First-principles data

r2SCAN+rVV10 run on amorphous-phase Hf2Si2O5N2, reaction Si-N + HBr → Si-Br + H-N of one molecule with one Si-N bond, at one 1.69 Å bond picked for a low transition state, with the attacked Si bonded to 3 O and 1 N, and the leaving N to 1 Si and 3 Hf at angles of 95°, 97° and 138° to the bond, in the product (remark: a learned potential made the glass; the molecule splits at another bond first; the attacked bond doesn't fully break) finished: distance from the attacked Si to the leaving N = 1.76 Å, distance from the attacked Si to the molecule's Br = 2.37 Å, distance from the molecule's Br to the transferred H = 3.23 Å, distance from the leaving N to the transferred H = 1.04 Å